First-principles data

1. Cu2HgSiTe3S (Pc): HSE mean distance from the Hg site to its 4 nearest neighbours 2.840 Å
2. Hg6S5Te (C2): r²SCAN mean distance from the Hg site to its 4 nearest neighbours 2.616 Å
3. Mg2Hg5S5Se2 (Cm): r²SCAN mean distance from the Hg site to its 4 nearest neighbours 2.605 Å
4. BeHg2Te2Se (Cm): GGA-PBEsol mean distance from the Hg site to its 4 nearest neighbours 2.727 Å
5. Ca3Hg2As4 (C2/m): r²SCAN mean distance from the Hg site to its 4 nearest neighbours 2.760 Å
6. HgCdZn2TeSe3 (Pm): HSE mean distance from the Hg site to its 4 nearest neighbours 2.690 Å
7. Hg2Zn3Se3Te2 (Cm): HSE mean distance from the Hg site to its 4 nearest neighbours 2.724 Å